DFT results

When CrCo2Sn [Fm-3m] (on the lattice of CrRh2Sn) is calculated with vdW-DF-cx, the density of states within about 0.2 eV of the Fermi level is 0.833 states/eV per atom, the mean Fermi velocity is 1.778 10⁵ m/s, the spin polarisation near the Fermi level is 77.32 % and the largest spin moment on one atom is 2.498 μB.